Crystal  System  Functional  Remark  Result
(0001)-oriented α-quartz (SiO₂) with 9.7 × 10¹⁴ geminal surface hydroxyls per cm²  etch step (*O)2SiF(OH) + HF(g) + NH3(g) → (*O)2SiF2 + H2O(g) + NH3(g) (HF replacing OH, with NH3 as the proton's relay), 1.44 nm² cell  r²SCAN+rVV10  -  length of the newly formed Si–F bond in the product 1.58 Å
Si(111), with one H on each top Si atom  etch step (*Si)3Si• + CF4(g) → (*Si)3SiF + CF3(g) (the dangling bond taking F from CF4), 1.15 nm² cell  r²SCAN+rVV10  -  length of the newly formed Si–F bond in the product 1.62 Å
(100) surface of Si₀.₅Ge₀.₅ in the 2×1 reconstruction with one F at each end of every dimer  etch step (*Ge)(*GeF)(*Si)SiF + HF(g) → (*Ge)(*GeF)SiF2 + *SiH (HF breaking the Si-Si back bond), at the Si that starts bonded to F at 1.59, Si at 2.35, Ge at 2.39 and Ge at 2.47 Å, whose 2.35 Å bond breaks, 1.22 nm² cell  r²SCAN+rVV10  one random arrangement of the alloy  length of the newly formed Si–F bond in the product 1.58 Å; length of the newly formed Si–H bond in the product 1.48 Å
β-Si3N4(0001) with 6.0 NH2 and 6.0 NH per nm²  etch step (*N)2(*NH)Si(NH2) + HF(g) → (*N)2(*NH)SiF + NH3(g) (HF replacing NH2), 1.50 nm² cell  r²SCAN+rVV10  -  length of the newly formed Si-F bond in the product 1.61 Å
amorphous Si2N2O with 1.7 NH2, 3.4 OH and 3.4 NH per nm²  etch step (*NH)2(*O)SiF + HF(g) + H2O(g) → (*NH)(*O)SiF2 + *NH2 + H2O(g) (HF breaking the Si-N back bond, with H2O as the proton's relay), at the Si that starts bonded to F at 1.59, O at 1.64, N at 1.69 and N at 1.71 Å, whose 1.71 Å bond breaks, 1.18 nm² cell  r²SCAN+rVV10  its edge-sharing tetrahedra may be unusually reactive; one patch of a glass that a learned potential made; one site of one small amorphous model; the surface is metastable, as it has a lower form  length of the newly formed Si–F bond in the product 1.58 Å; length of the newly formed N–H bond in the product 1.01 Å
hydrogen-terminated 4H-SiC(0001) with one Si-H bond per top-layer Si atom  etch step (*C)3SiH + HF(g) + HF(g) → (*C)3SiF + HF(g) + H2(g) (HF replacing H, with a second HF as the proton's relay), 0.98 nm² cell  r²SCAN+rVV10  on the hexagonally stacked one of this polytype's two terraces  length of the newly formed Si–F bond in the product 1.61 Å